GW (G0W0@r2SCAN) run on Mg₆COF₆ (Fm-3m, no. 225) finished: theoretical band gap = 4.09 eV
hybrid DFT (HSE06) run on Sc₂SrS₄ (Cmcm, no. 63) finished: net magnetic moment = 0.00 μB/atom
DD-r2SCANH with spin-orbit coupling run on LaNa₃OBr₄ (P4/nmm, no. 129) finished: excess of the least direct gap over the band gap by DD-r2SCANH = 0.00 eV
DFT (r2SCAN) run on W₂Cs₂O₇ (C2/c, no. 15) finished: density = 5.07 g/cm³, energy above competing phases = 62 meV/atom, cohesive energy = 5.71 eV/atom